Computed values

When CaMgZn2In (I-4m2, #119) (on the lattice of CaMgZn2Al) is calculated with HSE06, the density of states within about 0.2 eV of the Fermi energy is 0.389 states/eV per atom.

When In2Al2N3As (Pmm2, #25) is calculated with TM, the ΔE_f is -0.39 eV/atom.

When BaPd2Sn (R-3m, #166) (on the lattice of BaRh2Sn) is calculated with r2SCAN+D3(BJ)-ATM, the density of states within about 0.2 eV of the Fermi energy is 0.572 states/eV per atom and the ⟨v_F⟩ is 6.202 10⁵ m/s.

We ran PBEsol on SnGeO4 (Cmmm, #65) and found that its calculated band-gap energy is 0.92 eV.

We ran MACE-MPA-0 (machine-learned potential) on Sr2Bi2O7 (Imma, #74) (-0.5% biaxial strain in the (010) plane) and found that its average volume per atom is 15.7 Å^3/atom.

When titanium monoaluminide (Pnma, #62) is calculated with r2SCAN, the K_0 is 123 GPa. In the lab, TiAl (γ, P4/mmm) shows a bulk modulus of 111 GPa.

When K4IBrCl2F4 (Amm2, #38) (-3% biaxial strain in the (001) plane) is calculated with PBEsol (remark: without LO-TO splitting), the maximum zone-center phonon frequency (no LO-TO splitting) is 366 cm⁻¹.

When niobium(II) oxide (Pm-3m, #221) (-0.5% uniaxial strain along [111]) is calculated with r2SCAN (remark: without LO-TO splitting), the maximum zone-center phonon frequency (no LO-TO splitting) is 497 cm⁻¹.